CeCo2Si2 (No. 139)
functional: DFT (r2SCAN)
maximum magnetic moment on an individual atom: 0.73 μB
magnetisation μ_0M: 0.07 T
magnitude of the spin polarisation of the Fermi-level density of states: 12 %

tristrontium aluminate (No. 139)
functional: DFT (r2SCAN)
net spin moment: 0.00 μB per atom

SnGeF8 (C2/m)
functional: DFT (r2SCAN)
mean atomic volume: 13.2 Å3/atom

Cd2GeS4 (I-4), (103) surface
functional: DFT (r2SCAN)
remark: may be polar
surface energy σ: 0.59 J/m2

KNaAl2Te2S2 (C2/c)
functional: hybrid DFT (HSE06)
computed band gap: 2.93 eV

Ni4Si (No. 87)
functional: DFT (r2SCAN)
shear modulus of elasticity: 70 GPa
elastic modulus (E): 191 GPa

bismuth diselenide (No. 12)
functional: r²SCAN+rVV10
mean atomic volume: 27.9 Å3/atom

IrCuBe2 (No. 225), (110) facet
functional: DFT (r2SCAN)
surface energy σ: 2.05 J/m2